DFT results

rhombohedral WPt3 in R-3m by DFT (PBEsol) (remark: doubtful) → Fermi-surface average of v_F 5.175 10⁵ m/s
tetragonal Ba2TiRuO6 in P4/mmm by DFT (PBEsol) → incompressibility 186 GPa
monoclinic FeCo3Pt in P2_1/m, under 12 GPa pressure by r2SCAN meta-GGA → density of states N(E) averaged over approximately E_F ± 0.2 eV 0.711 states/eV per atom, largest on-site spin moment 3.015 μ_B
trigonal LaMoSbO6 in P312 by HSE06 hybrid DFT → calculated lowest direct band-gap energy E_dir 1.565 eV